Calculations on Co₈MoTa₂Ti [P3m1, no. 156] with MACE-MPA-0 (machine-learned potential) yield a Voigt–Reuss–Hill shear modulus of 72.74 GPa, a VRH Young's modulus of 194.6 GPa, an elastic stiffness c11 of 313.4 GPa, an elastic stiffness c12 of 152.1 GPa, an elastic stiffness c13 of 140.9 GPa and an elastic stiffness c33 of 306.8 GPa. With PET-OMat-S (machine-learned potential), we obtain for Al₂Ga₃As₄P [R3m, no. 160] a Voigt–Reuss–Hill shear modulus of 40.57 GPa, a VRH Young's modulus of 100.8 GPa, an elastic stiffness c11 of 126.5 GPa, an elastic stiffness c12 of 38.69 GPa, an elastic stiffness c13 of 30.63 GPa and an elastic stiffness c33 of 134.6 GPa. With MACE-MPA-0 (machine-learned potential), we obtain for Ru₂Ca₃O₇ [I4/mmm, no. 139] a Voigt–Reuss–Hill shear modulus of 45.99 GPa, a VRH Young's modulus of 125.3 GPa, an elastic stiffness c11 of 205.4 GPa, an elastic stiffness c12 of 112.8 GPa, an elastic stiffness c13 of 127.7 GPa and an elastic stiffness c33 of 226.3 GPa. Calculations on L12 Pt₃Pd with EAM (force field) yield a Voigt–Reuss–Hill shear modulus of 64.11 GPa, a VRH Young's modulus of 178.9 GPa, an elastic stiffness c11 of 343.1 GPa, an elastic stiffness c12 of 254.1 GPa, an elastic stiffness c44 of 81.92 GPa and a Poisson's ratio (Voigt–Reuss–Hill average) of 0.395.